Calculated properties

With HSE06, we obtain for the Zr-Al compound Zr2Al [#189] a DOS near E_F (about ±0.2 eV) of 0.461 states/eV per atom.